Simulation summary

PdAu₂Zn₅ (space group I4/mmm), at 8 GPa by DFT-PBEsol -> DOS within ~0.2 eV of E_F 0.209 states/eV per atom
WCo₃Si₅ (space group I4̄m2), -0.8% biaxial strain in the (001) plane by HISS+SOC -> DOS within ~0.2 eV of E_F 0.164 states/eV per atom